gaseous HfF3(NMe2), name: (dimethylamido)trifluorohafnium | B2GP-PLYP-D3(BJ)//ωB97X-D3(BJ) (remark: not checked against measurements; a structure keeps a stray imaginary mode) | adiabatic ionization energy: 8.57 eV
cubic Y<sub>2</sub>O<sub>3</sub>, cerium substituting for yttrium, site 8a, first coordination shell 6 × O, average site–O distance 2.28 Å | r²SCAN (remark: the spin is unsure) | unpaired electrons (charge +1): 0.0 | unpaired electrons (charge 0): 1 | unpaired electrons (charge -1): 2 | local moment on the Ce atom (charge 0, in its PAW sphere): 0.95 μB | local moment on the Ce atom (charge -1, in its PAW sphere): 1.07 μB
interstitial O atom in the vicinity of the a-SiO<sub>2</sub>/a-InGaZnO<sub>4</sub> interface, 2.9 Å into the amorphous InGaZnO4 from interface 2, bonded to 2 O + 1 Zn at charge +2, bonded to 1 In + 1 Si + 2 Zn at charge -2 | HSE (remark: one site in one model; its depth differs with its charge) | net spin moment (charge state -2): 0.00 μB | length of the O atom's shortest bond, to Si (charge state -2): 1.721 Å | intrinsic atomic orbital (IAO) charge of the O atom (charge state -2): -1.08 e
gas-phase reaction Zr(OMe)3(OEt) → Zr(OMe)2(OEt) + OMe | r²SCAN-D4//PBE0-D3(BJ) (remark: not checked against measurements) | bond dissociation enthalpy at 298 K: 442.7 kJ/mol
gas-phase reaction SiH(NMe2)3 + NH3 → SiH(NH2)(NMe2)2 + HNMe2 | PBE0-D3(BJ) (remark: not checked against measurements; the barrier from the reactants' complex may be much higher) | activation enthalpy at 298 K (one step, from separated reactants): 95.5 kJ/mol | activation entropy at 298 K and 1 bar (one step, from separated reactants): -170 J/(mol K)
polar orthorhombic (Pca21) ZrO2 with Al on 3.12% of the cation sites, Sc on 3.12% of the cation sites and compensating vacancies on 1.56% of the O sites, stress-free, one quasi-random Zr30AlScO63 cell, uniform polarization reversal through the tetragonal structure | r²SCAN+rVV10 (remark: this method missed its lab check; real films switch at far lower fields) | intrinsic coercive field from the path's steepest slope (forward): 7.7 MV/cm | intrinsic coercive field from the path's steepest slope (backward): 5.1 MV/cm
HfF(OH)<sub>2</sub>⁺ formation from gaseous HfF<sub>2</sub>(OH)<sub>2</sub>⁺ by neutral loss of F | ωB97M-V//ωB97X-D3(BJ) (remark: not checked against measurements) | dissociation energy at 0 K: 2.38 eV
Hf<sub>0.5</sub>Zr<sub>0.5</sub>O<sub>2</sub> (Pca2₁) doped with Ce at 3.12% of the cation sublattice, mechanically free, single Zr<sub>16</sub>Hf<sub>15</sub>CeO<sub>64</sub> SQS, monodomain, long axis as 1, polarization as 3, sign of P taken from the fluorite reference | GGA-PBEsol (remark: not checked against measurements) | elastic constant C44: 85 GPa | elastic constant C55: 86 GPa | elastic constant C66: 123 GPa
amorphous HfO<sub>2</sub> film surface with an areal OH density of 6.7/nm², full inhibitor layer of methanesulfonic acid (bound by MeSO3H + OH* → CH3SO3* + H2O), 4.2 molecules per nm² in a 1.19 nm² surface cell | r²SCAN+rVV10 (remark: this method missed its lab check on layers' densities and losses; one patch of a glass that a learned potential made) | mean reaction energy per molecule: -0.99 eV | reaction energy of putting back the most weakly held molecule: -0.42 eV
OH-covered Cu<sub>2</sub>O(100) (5.6 bridging OH per nm²), a model for native Cu oxide, reaction C6H6N* + H2O → aniline + OH* at a full inhibitor layer of aniline (bound by aniline + OH* → C6H6N* + H2O; 4.2 per nm²), 1.43 nm² supercell, gas pressure 10 Pa | transition-state theory on HSE06-D3(BJ)//r²SCAN+rVV10 (remark: r2SCAN+rVV10 missed its lab check on layers' densities and losses; a higher saddle may lie on the way; an unconfirmed saddle; the top comes before the co-reactant splits; with estimated vibrations) | log10 of the net rate per site in s⁻¹, ignoring competing reactions (150 °C): -11.7 | log10 of the net rate per site in s⁻¹, ignoring competing reactions (250 °C): -9.1 | log10 of the net rate per site in s⁻¹, ignoring competing reactions (350 °C): -7.3 | log10 of the net rate per site in s⁻¹, ignoring competing reactions (450 °C): -6.0
Cu (Fm-3m), isolated 1.07 nm thick (100) slab, slab of 6 atomic layers, ordered F adlayer (7.8 atoms/nm²) on the top surface | r²SCAN | density of states at the Fermi level (per atom of the conductor): 0.203 states/(eV atom)
the reaction Al(CH3)3Cl* → Al(CH3)3* + Cl* on Ru(0001) | r²SCAN+rVV10//rev-vdW-DF2 (remark: this method puts whole depositions too far uphill; a bond is so stretched that an adsorbate may be little more than its pieces) | reaction energy (each species adsorbed separately): 0.19 eV
isolated neutral Br–Sr atom pair, lowest electronic state found, relative to the separated-atom limit | scalar-relativistic MP2 (remark: not checked against measurements) | interaction energy (2.4 Å apart): -3.187 eV
one W atom filling a single Mo vacancy 4.1 Å beneath the Si-terminated (110) facet of Mo<sub>3</sub>Si | rev-vdW-DF2 (remark: this method missed its lab check on pure metals) | substitution energy (W taken from solid W, Mo returned to solid Mo): 0.35 eV
fluorinated rutile SnO<sub>2</sub> (110) facet (initially 4.7 bridging and 4.7 terminal F/nm²) at a surface uptake of 4.7 HF/nm², removal of one surface atom as H2O(g), 1.29 nm² surface cell | rev-vdW-DF2//r²SCAN+rVV10 (remark: not checked against measurements; a rebuilt layer, which a real surface needn't reach; an upper bound; sensitive to the slab's thickness) | removal energy (at the easiest site found, with any ligands taken from the surface): 0.96 eV
amorphous indium gallium zinc oxide with an atomic ratio of In:Ga:Zn = 1:1:4, O atom (bonded to 2 In, 1 Ga and 1 Zn at 1.88 to 2.36 Å), non-defective cell, melt-quench realization 4 | LAK on r²SCAN geometries (remark: such values missed their lab check; a learned potential made the glass) | quadrupole coupling C_Q of ¹⁷O: 1.71 MHz
the reaction Al(CH3)2Cl* + RhCl(CO)2* → Al(CH3)2Cl2* + Rh(CO)2* on Al/Rh-terminated RhAl(110) | optB88-vdW//rev-vdW-DF2 (remark: the same calculation in rev-vdW-DF2 missed its lab check; close to its periodic image, so may depend on the cell's size; only an estimate, as no saddle converged; further bonds break past the saddle) | activation barrier from the separately adsorbed reactants: 0.60 eV
La_Hf substitutional defect in the TaC(001)/m-HfO<sub>2</sub>(001)/TaC(001) heterostructure, 2.6 Å from the outermost electrode layer at interface 1, site with 1 C + 5 O nearest neighbours, areal density 7.5×10¹³ cm⁻² | r²SCAN (remark: one site in one model; includes another atom's leaving its site; not checked against measurements) | formation energy at the electrode's Fermi level (against double hcp La and hcp Hf): -0.37 eV
TiN (Fm-3m), (501) facet, non-reconstructed, misoriented from the (100) plane | RPBE on rescaled PBEsol geometries (remark: not checked against measurements) | work function: 2.78 eV; vs observed: TiN (Fm-3m): work function = 3.75 eV
gas-phase ion-pair formation e⁻ + SeCl(OMe) → Se(OMe)⁺ + Cl⁻ + e⁻ | B2GP-PLYP-D3(BJ)//ωB97X-D3(BJ) (remark: not checked against measurements) | thermochemical threshold energy at 0 K: 7.71 eV
a shorted capacitor of polar (Pca21) Hf0.5Zr0.5O2 (001) between W(110) electrodes, 8 cation planes thick, ordered alloy, bcc W strained to fit the film, abrupt single-domain model, polarization counted from cubic fluorite, with 1 O removed for each outermost cation at its top interface, polarized toward the top interface | LDA on r²SCAN+rVV10 geometries (remark: the same calculation in HSE06 missed its lab check) | electron barrier (interface that the polarization points away from): 1.10 eV | electron barrier (interface that the polarization points toward): 0.35 eV | hole barrier (interface that the polarization points away from): 2.86 eV | hole barrier (interface that the polarization points toward): 3.61 eV
otherwise hydrogen-terminated Si(110) surface, reaction SiH2Br2(g) → SiH2Br* + Br* (dissociative adsorption) at two bonded surface atoms (bare Si and bare Si), 1.25 nm² supercell | HSE06-D3(BJ)//r²SCAN+rVV10 (remark: its k-points omit Γ, so the gap may be too wide) | calculated gap of the thin slab with its surface states (before the step): 1.40 eV | highest occupied level of the slab (before the step, relative to vacuum): -5.35 eV | lowest unoccupied level of the slab (before the step, relative to vacuum): -3.95 eV | calculated gap of the thin slab with its surface states (at the transition state): 2.06 eV | calculated gap of the thin slab with its surface states (with the products adsorbed): 2.49 eV
CoSi<sub>2</sub> (Fm-3m), carbon atoms inserted at random interstitial positions, 12.1 for every 100 sites of the host lattice, starting from the site picked by a density functional theory search | GGA-PBEsol (remark: the interstitials may not be on their most stable site; the lattice partly rebuilt itself on relaxing; some light atoms bonded to each other; not fully relaxed) | root-mean-square displacement of the atoms from their lattice sites: 0.33 Å | largest principal strain against the perfect crystal at equal volume (in any cell, uncertain by up to 2 points): 2.2 % | mean number of Si neighbors of an interstitial: 2.5 | mean number of Co neighbors of an interstitial: 2
reaction Ti(CH3CH(CH3)O)* → Ti* + CH3CH(CH3)O* on Si-terminated C49-TiSi2(021) (axes a < c < b) | optB88-vdW//rev-vdW-DF2 (remark: the same calculation in rev-vdW-DF2 missed its lab check; the saddle has no imaginary mode on a rigid slab) | activation barrier from the adsorbed reactant: 1.60 eV